the sublimation 1/2 Mn2(C4H14NSi2)4(s) → MnC8H28N2Si4(g) (C4H14NSi2 has SMILES C[SiH](C)[N-][SiH](C)C) (molecular crystal, space group P-1, 1 formula unit per primitive cell) was studied in PBE0-D4//rev-vdW-DF2 (remark: the same calculation in rev-vdW-DF2 missed its lab check on differences between like compounds; the crystal's bond lengths may be wrong, to judge by measurements), where its static sublimation energy without vibrational contributions equals 176.7 kJ/mol and its enthalpy of sublimation at 298 K, estimated as the static sublimation energy minus 2RT equals 171.8 kJ/mol.